{"compound": "amorphous phase of InGaZnO4 (270 K/ps quench)", "system": "Ga atom (bonded to 4 O; 3.82 Å from the defect) at interstitial H (charge +1; as a hydroxyl; nearest metals Ga at 2.5 Å, Zn at 2.5 Å, Ga at 2.7 Å, Ga at 3.4 Å and In at 3.4 Å)", "method": "r²SCAN", "remark": "not checked against measurements; a learned potential made the glass; without the cell's charged background, about 0.2 eV higher per unit of positive charge; with the core hole its sign may differ", "initial-state Ga 1s binding-energy shift (relative to its element's mean in the defect-free film) [eV]": 0.65, "initial-state Ga 1s binding-energy shift (relative to the same atom without the defect) [eV]": 0.04}
{"compound": "amorphous In-Ga-Zn oxide (In:Ga:Zn = 1:1:2)", "system": "Ga atom (bonded to 4 O; 3.47 Å from the defect) at an O vacancy (charge 0; the missing O was bonded to 2 In and 2 Zn; nearest metals Zn at 1.7 Å, In at 1.7 Å, In at 2.3 Å, Zn at 3.0 Å and Ga at 3.5 Å)", "method": "r²SCAN", "remark": "not checked against measurements; a learned potential made the glass; the structure isn't a minimum in HSE06; with the core hole its sign may differ", "initial-state Ga 1s binding-energy shift (relative to its element's mean in the defect-free film) [eV]": 0.17, "initial-state Ga 1s binding-energy shift (relative to the same atom without the defect) [eV]": 0.05}
{"compound": "amorphous oxide with a metal composition of In:Ga:Zn = 2:1:2", "system": "Ga atom (bonded to 4 O; 3.69 Å from the defect) at an O vacancy holding one H (charge -1; as H on metal; the missing O was bonded to 1 In, 1 Ga and 2 Zn; nearest metals Ga at 1.5 Å, In at 1.9 Å, Zn at 2.2 Å, In at 3.0 Å and In at 3.6 Å)", "method": "r²SCAN", "remark": "not checked against measurements; a learned potential made the glass; metals trap two of the electrons, and in HSE06 such forms are almost never as stable as charge +1; without the cell's charged background, about 0.2 eV higher per unit of positive charge; with the core hole its sign may differ", "initial-state Ga 1s binding-energy shift (relative to its element's mean in the defect-free film) [eV]": -0.24, "initial-state Ga 1s binding-energy shift (relative to the same atom without the defect) [eV]": -0.07}
{"compound": "Ga2O3 with an amorphous structure", "system": "Ga atom (bonded to 4 O; 3.60 Å from the defect) at an O vacancy holding one H (charge -1; as H on metal; the missing O was bonded to 3 Ga; nearest metals Ga at 1.7 Å, Ga at 1.9 Å, Ga at 2.2 Å, Ga at 2.7 Å and Ga at 3.2 Å)", "method": "r²SCAN", "remark": "not checked against measurements; a learned potential made the glass; metals trap two of the electrons, and in HSE06 such forms are almost never as stable as charge +1; without the cell's charged background, about 0.2 eV higher per unit of positive charge; with the core hole its sign may differ", "initial-state Ga 1s binding-energy shift (relative to its element's mean in the defect-free film) [eV]": 0.18, "initial-state Ga 1s binding-energy shift (relative to the same atom without the defect) [eV]": 0.06}